Computed values

Q: What does r2SCAN+rVV10 on r2SCAN geometries give for cleavage through a sheet of Cr on Rh sites in the (111) plane of Rh (Fm-3m) (4.0 Cr per nm² or 1 per 4 primitive cells of the plane, neutral cell, cut between atomic planes 2.19 Å apart) (remark: not checked against measurements; r2SCAN probably overstates the clean faces' magnetism)?
A: The change in rigid work of separation per Cr atom relative to the pure crystal is 0.05 eV, the peak cohesive stress in unrelaxed cleavage, approximated by the stress at r2SCAN's peak-stress opening is 36.5 GPa and the relative change in peak traction compared with the pure crystal, estimated at the r2SCAN peak opening is -1.5 %.

Q: What does r²SCAN give for cleavage along a (001) plane doped with Cr at Mo sites in tetragonal moly disilicide (#139) (C11b-type structure, Cr coverage 2.44 nm⁻² (1 per 4 in-plane primitive cells), neutral supercell, cut across a 1.33 Å interplanar gap, both faces Si-terminated) (remark: not checked against measurements)?
A: The change in rigid work of separation per Cr atom relative to the pure crystal is -0.11 eV, the ideal cleavage strength (rigid separation) is 34.9 GPa and the peak traction change Δσ_max/σ_max,0 relative to the pure crystal is -1.3 %.